TPSS run on BaSr3Br4I4 (space group No. 107) (remark: doubtful: it includes the strain energy of another functional's geometry) finished: energy of mixing from BaBrI and SrBrI in the P4/nmm structure = 3.649 meV/atom